Simulation summary

MgCdZn$_{2}$Te$_{4}$ [#38]; DD-RSH-CAM; calculated VBM–CBM gap 2.48 eV
CaRhSi [#129]; PBEsol; minimum optical phonon frequency ω$_{min}$ at the Γ point (imaginary modes negative) 163.2 1/cm
TaSe$_{2}$ [#166], -1.5% uniaxial strain along [11-20]; HSE06+D3(BJ) (remark: without LO-TO splitting); maximum zone-center phonon frequency (no LO-TO splitting) 293 1/cm
Rb$_{2}$NaCe$_{3}$S$_{6}$ [#12]; SOGGA11; volume 29.6 A^3/atom
NbNi$_{2}$Si$_{2}$ [#139]; PBEsol; formation energy -0.66 eV/atom
PbHfO$_{3}$ [#160]; HSE06+BSE; refractive index at 589 nm including excitonic effects 2.563
In$_{2}$GaAlSb$_{4}$ [#6]; PBEsol; formation energy -0.08 eV/atom
Mg$_{2}$Cd$_{3}$Se$_{5}$ [#160]; r2SCAN; static relative permittivity 8.5
BaSr$_{3}$I$_{4}$Br$_{4}$ [#6]; optB88-vdW (remark: doubtful: it includes the strain energy of another functional's geometry); mixing energy relative to BaIBr and SrIBr in the Pnma structure 3.886 meV/atom
MgScZr$_{2}$C [#123]; AM05; volume 18.9 A^3/atom
Mn$_{2}$CoSn [#216]; LDA (VWN); density of states N(E) averaged over approximately E$_{F}$ ± 0.2 eV 1.465 states/eV per atom; mean magnitude of the group velocity on the Fermi surface 1.969 10⁵ m/s; spin polarisation near the Fermi level -57.78 %; largest local magnetic moment (spin contribution) 3.125 μB
Nb$_{8}$Tl [#69], on the lattice of Nb8Al; r2SCAN; density of states N(E) averaged over approximately E$_{F}$ ± 0.2 eV 0.846 states/eV per atom